Simulation summary

At the r²SCAN level, Rb2PdTe2 (Immm) shows a ΔHf of -1.0 eV per atom.